Computed values

crystal  case  method  remark  result
amorphous In-Zn mixed oxide with a molar In-to-Zn ratio of 5:1  In atom (bonded to 5 O at 2.08 to 2.24 Å), sample 6, generated by quenching, no defect introduced  LAK on r2SCAN geometries  such values missed their lab check, which had only other elements; a learned potential made the glass  ¹¹⁵In quadrupolar coupling constant C_Q 252 MHz
amorphous form of In$_2$O$_3$  In atom (bonded to 5 O; to 6 O without the defect; 2.29 Å from the defect) at an O vacancy holding two H (charge 0; as two H on metals; the missing O was bonded to 3 In; nearest metals In at 2.2 Å, In at 2.3 Å, In at 2.4 Å, In at 3.2 Å and In at 3.2 Å)  LAK on r2SCAN geometries  such values missed their lab check, which had only other elements; a learned potential made the glass  ¹¹⁵In quadrupolar coupling constant C_Q 267 MHz
amorphous In-Ga oxide (In:Ga = 3:1)  In atom (bonded to 5 O; to 4 O without the defect; 3.90 Å from the defect) at an O vacancy holding one H (charge -1; as H on metal; the missing O was bonded to 2 In and 2 Ga; nearest metals Ga at 1.8 Å, In at 2.3 Å, In at 2.6 Å, Ga at 3.4 Å and Ga at 3.5 Å)  r²SCAN  such values missed their lab check, which had only other elements; a learned potential made the glass; the structure isn't a minimum in HSE06; it may ionize in a larger cell; metals trap two of the electrons, and in HSE06 such forms are almost never as stable as charge +1; includes a lasting rearrangement of the glass  ¹¹⁵In quadrupolar coupling constant C_Q -147 MHz; η$_Q$ 0.28
amorphous In-Zn mixed oxide with a molar In-to-Zn ratio of 2:1  In atom (bonded to 5 O; 3.72 Å from the defect) at interstitial H (charge -1; as H on metal; nearest metals In at 1.7 Å, Zn at 1.8 Å, In at 2.1 Å, In at 3.3 Å and In at 3.4 Å)  LAK on r2SCAN geometries  such values missed their lab check, which had only other elements; a learned potential made the glass; usually not the lowest form at this charge  ¹¹⁵In quadrupolar coupling constant C_Q -163 MHz